First-principles data

compound, symmetry, case, theory, remark, surface energy [J/m2], expt.
orthorhombic tantalum tungsten nitride TaWN₂, Imm2, "(100) facet, 4.4 Å thick", r²SCAN, doubtful: it includes the strain energy of another functional's geometry, 2.8, -
rocksalt AgCl, Fm3̄m, "(110) facet, 9.6 Å thick", PET-MAD-S 1.6+D3(BJ) (machine-learned potential), -, 0.6, -
monoclinic Ni-In-Bi compound Ni₃In₂Bi₂, C2/m, "(001) facet, 15.4 Å thick", GGA-PBEsol, -, 0.7, -
tetragonal ZrGeSb, P4/nmm, "(100) facet, 3.8 Å thick", GGA-PBE, doubtful: it includes the strain energy of another functional's geometry, 1.2, -
rhombohedral SnPbSSe, R3m, "(112̄0) facet, 8.5 Å thick", r²SCAN, doubtful: it includes the strain energy of another functional's geometry, 0.2, -
alpha-CdSO4, Pmn21, "(100) surface, 13.2 Å film", GGA-PBE, -, 0.3, -
orthorhombic tungsten titanium vanadium oxide W₂TiVO₈, Cmmm, "(010) facet, 6.9 Å thick", MACE-MPA-0 (machine-learned potential), -, 0.6, -
orthorhombic ordered PdGe₀.₅Si₀.₅, Pmn2₁, "(100) facet, 6.9 Å thick", revPBE, doubtful: it includes the strain energy of another functional's geometry, 1.2, -
rutile-type SiO₂, -, "(001) facet, 12.1 Å thick", PBE+D3(BJ), doubtful: it includes the strain energy of another functional's geometry, 3.1, "SiO2 (phase not stated): mean surface energy 0.2577 J/m² (powder, filler surface in air, sum of dispersion and polar components, gravimetric wetting measurement)"
C14 Laves phase KAu2, P63/mmc, "(10-10) surface, 15.0 Å film", CHGNet 0.3.0 (machine-learned potential), -, 0.1, -
tetragonal Ni₂LuB₂C, I4/mmm, "(100) facet, 8.7 Å thick", GGA-PBE, -, 2.2, -
BiTaTe4, Pmn21, "(100) surface, 3.9 Å film", GGA-PBEsol, -, 0.2, -
h-Al₂Ti, -, "(010) facet, 18.2 Å thick", GGA-PBE, -, 1.6, -
rhombohedral Nb-W-Mo compound Nb₂WMo₂, R3̄m, "(0001) facet, 4.6 Å thick", PET-MAD-S 1.6 (machine-learned potential), -, 3.2, -
monoclinic NbAlO₄, -, "(100) facet, 11.6 Å thick", GGA-PBEsol, -, 1.5, -
wurtzite CdTe, P6₃mc, "(101̄0) facet, 15.9 Å thick", GGA-PBEsol, -, 0.2, -
tetragonal BaO₂, -, "(001) facet, 13.5 Å thick", r²SCAN, -, 0.3, -
HfNi2Si2, I4/mmm, "(100) surface, 7.5 Å film", RPBE, doubtful: it includes the strain energy of another functional's geometry, 2.1, -
Li2ClF, P4/mmm, "(110) surface, 11.8 Å film", r²SCAN, -, -0.1, -
BaAl4, I4/mmm, "(100) surface, 11.3 Å film", WC, doubtful: it includes the strain energy of another functional's geometry, 0.9, -
chalcopyrite GaCuTe₂, -, "(110) facet, 4.3 Å thick", r²SCAN, doubtful: it includes the strain energy of another functional's geometry, 0.3, -
orthorhombic Ag₂GeS₃, Cmc2₁, "(100) facet, 17.5 Å thick", PET-MAD-S 1.6 (machine-learned potential), -, 0.2, -
AuPdSn2, P-3m1, "(11-20) surface, 6.3 Å film", LDA, doubtful: it includes the strain energy of another functional's geometry, 1.1, -
LaIr2As2, P4/nmm, "(100) surface, 6.5 Å film", PW91, doubtful: it includes the strain energy of another functional's geometry, 1.0, -
orthorhombic cobalt phosphide CoP, Pnma, "(001) facet, 13.7 Å thick", MACE-MPA-0 (machine-learned potential), -, 1.6, -
monoclinic Co-Cu compound CoCu₄, C2/m, "(100) facet, 14.6 Å thick", MEAM (force field), -, 1.4, -
TiSnO4, I-4m2, "(100) surface, 7.6 Å film", SevenNet-0 (machine-learned potential), -, 0.6, -
zincblende CdS, F4̄3m, "(110) facet, 4.2 Å thick", PET-OMAD-S (machine-learned potential), -, 0.4, -
rhombohedral ordered Ga₀.₅Al₀.₅As, R3m, "(112̄0) facet, 4.0 Å thick", GGA-PBEsol, -, 0.6, -
trigonal scandium hafnium carbide ScHf₂C₃, P3̄m1, "(101̄0) facet, 5.7 Å thick", SevenNet-0 (machine-learned potential), -, 3.5, -
orthorhombic Pt-Ni-Al compound PtNiAl₂, Pmmm, "(110) facet, 10.6 Å thick", MACE-MPA-0 (machine-learned potential), -, 1.2, -
trigonal ZnCd₂S₂Se, P3m1, "(112̄0) facet, 8.3 Å thick", GGA-PBE, -, 0.3, -